Calculated properties

| compound | symmetry | system | functional | remark | result | lab value |
|---|---|---|---|---|---|---|
| triclinic Al2Te2BrI | P1 | - | rVV10 | - | maximum zone-centre vibrational frequency of the computational cell 408.6 1/cm | - |
| tetragonal SnSiAs2 | I-42d | - | r2SCAN meta-GGA | - | calculated band gap E_g 0.00 eV | - |
| rhombohedral PbZrCaSrO6 | R3 | - | WC | - | m_e* 0.61 m0 | - |
| zinc-blende ZnTe | - | +1.5% [001]/[110] shear strain | DD-r²SCANH | - | calculated min. direct gap 2.444 eV | unstrained ZnTe (F-43m): band gap 2.3 eV (300 K) |
| trigonal Cd5S4Te | P3m1 | - | r2SCAN meta-GGA | doubtful: two programs disagree under PBEsol | mean nearest-neighbour (NN) spacing 2.573 Å; length of lattice vector c 34.66 Å | - |
| hexagonal AlMoTi2C2 | P63mc | - | r2SCAN meta-GGA | - | formation energy -0.76 eV/atom | - |
| cubic aluminum vanadate | F-43m | - | DFT (PBEsol) | - | m_e* 3.32 m0 | - |
| LiTaSe3 | R3c | - | HISS+SOC | - | calculated band gap E_g 1.30 eV | - |
| RbLiCd3O4 | Cm | +0.5% uniaxial strain along [010] | r2SCAN meta-GGA | - | average volume per atom 15.5 Å3/atom | - |
| orthorhombic TaTi2Mg | Cmmm | lattice parameters set to MgSc2Ta values | HSE12s | doubtful: it relaxed to a cell whose proportions differ from the given one's by over 8% | D(E) averaged from about 0.2 eV below to about 0.2 eV above E_F 0.399 states/eV per atom; ⟨v_F⟩ 3.438 10⁵ m/s | - |
| CuPtAgAl | F-43m | - | r2SCAN meta-GGA | - | average volume per atom 14.6 Å3/atom | - |
| cubic PtCo3N | Pm-3m | ε_biax = +1% in the (001) plane | r2SCAN meta-GGA | - | D(E) averaged from about 0.2 eV below to about 0.2 eV above E_F 0.763 states/eV per atom; spin polarization near the Fermi level -79.95 %; largest local magnetic moment (spin contribution) 1.784 μ_B; energy relative to the unstrained structure 2.760 meV atom⁻¹; mean in-plane stress σ_∥ (positive = tensile) 3.971 GPa | - |
| LiScTe2 | P-3m1 | - | TASK | - | reciprocal of the direction-averaged inverse hole effective mass 0.311 m0 | - |
| cubic Co2W | Fd-3m | - | r2SCAN meta-GGA | without LO-TO splitting | ω_max(Γ) 371 1/cm | - |
| trigonal Al3Ga3As2Sb4 | P3m1 | - | DFT (PBEsol) | - | formation energy -0.14 eV/atom | - |
| tetragonal digallium pentatelluride | I4/m | - | r2SCAN meta-GGA | - | average volume per atom 32.7 Å3/atom | - |
| monoclinic CdGe2Cl6 | C2/m | - | SCAN+rVV10 | - | reciprocal of the direction-averaged inverse hole effective mass 1.620 m0 | - |
| orthorhombic HgCd3S3Te | Pmm2 | - | PET-MAD-S 1.6 (machine-learned potential) | - | minimum optical phonon frequency ω_min at the Γ point (imaginary modes negative) 24.92 1/cm | - |
| rhombohedral ZrTi2WC4 | R3m | - | r2SCAN meta-GGA | - | D(E) averaged from about 0.2 eV below to about 0.2 eV above E_F 0.235 states/eV per atom | - |
| trigonal Sn2ZrS4Se2 | P3m1 | ε_[11-20] = +1.5%, uniaxial | MACE-MPA-0+D3(BJ) (machine-learned potential) | without LO-TO splitting | ω_max(Γ) 332 1/cm | - |
| orthorhombic Co3MoCr2Ta6 | Immm | - | r²SCAN+rVV10 | - | formation energy -0.09 eV/atom | - |
| tetragonal GaAgMg2Te4 | I-42m | - | HISS | - | bulk modulus B 42 GPa | - |
| monoclinic Ba2N2Br | C2/c | - | r2SCAN meta-GGA | - | unit cell dimension a 16.09 Å; unit cell dimension b 4.382 Å; length of lattice vector c 7.230 Å; density 5.077 g/cc; mean nearest-neighbour (NN) spacing 2.215 Å; conventional unit cell angle β 100.9 degrees | - |
| tetragonal Ge2Si | I4/mcm | - | DFT (PBEsol) | without LO-TO splitting | ω_max(Γ) 270 1/cm | - |
| orthorhombic ZnMgO2 | Pmn21 | - | DFT (PBEsol) | - | average volume per atom 12.3 Å3/atom | - |
| MgTe | R-3m | +2% uniaxial strain along [11-20], other dimensions held | vdW-DF | - | minimum optical phonon frequency ω_min at the Γ point (imaginary modes negative) 55.19 1/cm | - |
| trigonal SrBa2As2 | P-3m1 | ε_biax = +1.5% in the (0001) plane | HSE06 hybrid DFT | - | calculated min. direct gap 1.022 eV; energy relative to the unstrained structure 2.952 meV atom⁻¹; mean in-plane stress σ_∥ (positive = tensile) 0.874 GPa | - |
| tetragonal PdNiPt8 | P4/m | ε_biax = -0.8% in the (001) plane | DFT (PBEsol) | - | magnetic moment per atom 0.14 μ_B/atom | - |
| hexagonal InZnTi4N2 | P-6m2 | ε_[1-100] = -3%, uniaxial | r2SCAN meta-GGA | - | unit cell dimension a 2.977 Å; length of lattice vector c 13.76 Å; density 6.181 g/cc; mean nearest-neighbour (NN) spacing 2.258 Å; shortest bond length from N to its first coordination sphere 2.048 Å; largest N–ligand distance in the first coordination shell 2.087 Å | - |
| monoclinic W4Te5Se3 | Cm | - | optB88-vdW | - | reciprocal of the direction-averaged inverse hole effective mass 1.206 m0 | - |
| rhombohedral GaNiPtLa | R3m | - | r²SCAN+rVV10 | - | average volume per atom 19.5 Å3/atom | - |
| cubic NiPt7 | Fm-3m | ε_biax = +2% in the (001) plane | r2SCAN meta-GGA | - | minimum optical phonon frequency ω_min at the Γ point (imaginary modes negative) 71.36 1/cm | - |